| Formula | System | Functional | Potential energy over the perfect crystal's (at 73.37 fs) [eV] | Potential energy over the perfect crystal's (at 115.82 fs) [eV] | Potential energy over the perfect crystal's (at 167.99 fs) [eV] | Potential energy over the perfect crystal's (at 250.49 fs) [eV] | Potential energy over the perfect crystal's (at 377.99 fs) [eV] | Potential energy over the perfect crystal's (at 557.99 fs) [eV] |
|---|---|---|---|---|---|---|---|---|
| InGaAs2 | recoiling In atom, CuAu-ordered zinc blende, PKA bonded to 4 As, 144-atom supercell, 0 K, recoil along [-0.52 -0.3 1], 24° from the nearest bond direction, impact parameter 1.1 Å to the As atom 2.4 Å ahead, single trajectory at E_PKA = 17.2 eV | r2SCAN molecular dynamics | 8.21 | 12.07 | 12.19 | 13.58 | 10.14 | 9.74 |